HSE06 gives LiAlS$_2$ in P4$_1$2$_1$2, no. 92 a volume of 20.6 Å³/atom.
HSE06 predicts that Co4Fe5Ge3O16 in C2 has a formation energy of -1.65 eV/atom.
r2SCAN+rVV10 predicts that MgWN$_2$ in P6$_3$/mmc, no. 194 has a bulk modulus of 284 GPa.
r2SCAN+rVV10 gives Cu$_2$PdCl$_6$ in C2/m, no. 12 a density of 3.72 g/cm³, an energy above competing phases of 25 meV/atom and a cohesive energy of 3.04 eV/atom.